Crystal & System & Method & Remark & Stable charge with the Fermi level at the VBM of GaN [e] & Stable charge with the Fermi level at the CBM of GaN [e] \\
\hline
O vacancy with added F near the interface of SiO2 on the polar faces of GaN & 0.7 Å into the amorphous SiO2 from interface 1, the Ga face, (0001), of GaN against SiO2 & TASK & one site in one model; shallow levels aren't counted & 1 & 0.00 \\